Computed values

PBE predicts that cubic intermetallic MgAuIn in F-43m has a heat of formation of -0.41 eV per atom. r2SCAN+rVV10 gives orthorhombic CsCuO (cesium copper oxide) in Cmcm a heat of formation of -1.09 eV per atom. r2SCAN+rVV10 predicts that hexagonal NaAs4O6Br in P6/mmm has a heat of formation of -1.36 eV per atom. PBEsol predicts that MgHfOs2 in Fm-3m has a heat of formation of -0.05 eV per atom.